Computed values

| formula | space group | case | theory | remark | result |
|---|---|---|---|---|---|
| Lu2Ti2O7 | C2/m | at 300 K | r2SCAN | - | intragrain lattice thermal conductivity along a for a grain size of 100 nm 4.3 W/m·K; κ_L along b in a single 100 nm grain 3.4 W/m·K; lattice thermal conductivity along the c axis within a single 100 nm grain 3.5 W/m·K |
| TeSe2 | No. 5 | p-type carriers | r²SCAN + spin-orbit coupling | The undoped crystal's own electrons and holes change the coefficient by 10 μV/K or more up to 10¹⁹ per cm³ at 900 K, and the second set's often at heavier doping and lower temperature too. Those values hang on the gap, and on giving electrons and holes the same relaxation time. r2SCAN usually makes a gap too narrow. HSE06 gives these bands a gap of 1.05 eV | Seebeck coefficient (1e+18 cm⁻³ doping, 900 K) 236 μV/K; Seebeck coefficient (1e+19 cm⁻³ doping, 900 K) 485 μV/K; Seebeck coefficient (1e+20 cm⁻³ doping, 900 K) 310 μV/K; Seebeck coefficient (1e+21 cm⁻³ doping, 900 K) 128 μV/K |
| bodieite (Bi2(SO4)(TeO3)2) | - | - | r2SCAN | - | vibrational Helmholtz free energy at 50 K 68 meV/atom; vibrational Helmholtz free energy at 100 K 65 meV/atom; vibrational Helmholtz free energy at 200 K 51 meV/atom; vibrational Helmholtz free energy at 298 K 30 meV/atom; vibrational Helmholtz free energy at 600 K -72 meV/atom; vibrational Helmholtz free energy at 1000 K -261 meV/atom |
| CuVO4 | No. 74 | - | r²SCAN + spin-orbit coupling | The undoped crystal's own electrons and holes change the coefficient by 10 μV/K or more up to 10¹⁹ per cm³ at 600 K and up to 10²⁰ at 900 K, and the second set's often at heavier doping and lower temperature too. Those values hang on the gap, and on giving electrons and holes the same relaxation time. r2SCAN usually makes a gap too narrow. HSE06 gives these bands a gap of 1.88 eV | intrinsic Seebeck coefficient at room temperature 152 μV/K; intrinsic Seebeck coefficient at 600 K 96 μV/K; intrinsic Seebeck coefficient at 900 K 74 μV/K |
| CaPtGe2 | No. 71 | electron carriers | HSE06 + spin-orbit coupling | - | Seebeck coefficient (1e+18 cm⁻³ doping, 900 K) -9 μV/K; Seebeck coefficient (1e+19 cm⁻³ doping, 900 K) -9 μV/K; Seebeck coefficient (1e+20 cm⁻³ doping, 900 K) -9 μV/K; Seebeck coefficient (1e+21 cm⁻³ doping, 900 K) -5 μV/K |
| SrAl2Sb2 | No. 166 | - | r²SCAN + spin-orbit coupling | The undoped crystal's own electrons and holes change the coefficient by 10 μV/K or more up to 10¹⁸ per cm³ at 300 K, up to 10¹⁹ at 600 K and up to 10¹⁹ at 900 K, and the second set's often at heavier doping and lower temperature too. Those values, of which some even have their sign reversed, hang on the gap, and on giving electrons and holes the same relaxation time. r2SCAN usually makes a gap too narrow. HSE06 gives these bands a gap of 0.29 eV | a-axis electrical conductivity per relaxation time σ/τ of the undoped material at room temperature 0.23 ×10¹⁸ per Ω m s; a-axis electrical conductivity per relaxation time σ/τ of the undoped material at 600 K 1.5 ×10¹⁸ per Ω m s; a-axis electrical conductivity per relaxation time σ/τ of the undoped material at 900 K 3.7 ×10¹⁸ per Ω m s; intrinsic σ/τ along c at room temperature 0.32 ×10¹⁸ per Ω m s; intrinsic σ/τ along c at 600 K 1.9 ×10¹⁸ per Ω m s; intrinsic σ/τ along c at 900 K 4.4 ×10¹⁸ per Ω m s |
| CsNdO2 | P63/mmc | - | r2SCAN | - | largest ω_LO among the polar modes 456 cm⁻¹ |
| Tl2Zr3OF12 | No. 166 | - | r2SCAN | - | mean on-site force constant Φ_ii of Tl 34 N/m; mean on-site force constant Φ_ii of Zr 409 N/m; mean on-site force constant Φ_ii of O 265 N/m; mean on-site force constant Φ_ii of F 117 N/m |